Simulation summary

Q: What does r²SCAN+rVV10 give for Ge2TeS2 [Cc]?
A: The largest eigenvalue of κ_lat (r2SCAN, phonon BTE, T = 300 K) is 0.80 W m-1 K-1.

Task: estimate the HSE06 result for MgB2O4 [C2/c].
Answer: calculated bandgap energy 8.87 eV

Task: estimate the r²SCAN+U result for TlFeMo2O8 [Pnma].
Answer: formation energy per atom -1.80 eV/atom

Q: What does r²SCAN give for Sc7P3 (0001) [P63mc]?
A: The E_surf is 1.33 J/m^2.